trigonal Pt$_4$S$_3$Se$_7$Sn (P3m1, trigonal) was studied in rev-vdW-DF2, where its DOS within ~0.4 eV of E$_F$ equals 0.242 states/eV per atom.
Within DFT-PBEsol, Fe2NiPt (P4/mmm) is found to have a DOS within ~0.2 eV of E$_F$ of 0.705 states/eV per atom, an average v$_F$ of 4.251 10⁵ m/s, a spin polarization near the Fermi level of -25.30 %, a VRH shear modulus G of 103.9 GPa, a VRH-averaged elastic modulus E of 268.7 GPa and a single-crystal elastic constant C11 of 289.8 GPa.
tetragonal ordered HgSe$_{0.5}$Te$_{0.5}$ (P$\bar{4}$m2, tetragonal) (P$\bar{4}$m2-type order, 67% pairs of dissimilar atoms) was studied in DFT-HSE06, where its theoretical energy band gap equals 0.00 eV.
Within HISS, HfAgSi2 (P4/nmm) (on the lattice of HfCuSi2) is found to have a theoretical energy band gap of 0.00 eV.